First-principles data

Mg3SnN [Pm-3m] by r²SCAN → hyperbolic window width ΔE 0.00 eV, C* 10, CIE L* 58, a* (CIE 1976 L*a*b*) -4, CIE 1976 colour parameter b* -9, minimum plasma frequency over polarization directions 4.47 eV
LiHoMgWN4 [Pc] by r2SCAN, of the electrons alone, at long wavelengths → birefringence magnitude 0.127, n 2.289
TaNbN2 [P-6m2] by r²SCAN → shear modulus μ 244 GPa, modulus of elasticity in tension 592 GPa
Au3AsS3 [P-3m1] by r2SCAN+rVV10 → r2SCAN-BTE phonon thermal conductivity at 300 K, maximised over all directions 1.19 W/mK
GaAl(H2S)BrCl5·H2O [P1] by r2SCAN+rVV10 → D_calc 2.30 g/cc, E_coh per atom 3.34 eV per atom
InGa2Al10Sb11As2 [C2] by r²SCAN → mean atomic volume 28.6 Å³ per atom
Ag4ZnAl3 [P-6m2] by r²SCAN → mean atomic volume 16.2 Å³ per atom
Ga4Si3P3N13 [P-43n], (110) surface by r²SCAN → E_surf 2.60 J/m²
PtSnS4 [P2/c], (100) facet by r2SCAN+rVV10 → E_surf 0.14 J/m²
Cs4Te3S3 [P1], (010) facet by r2SCAN+rVV10 → E_surf 0.25 J/m²
FeCo2 [P-3m1] by r²SCAN → net magnetization 2.12 Bohr magnetons per atom
Cu2CdGeSeS3 [Cm], (221) surface by r²SCAN → E_surf 0.51 J/m²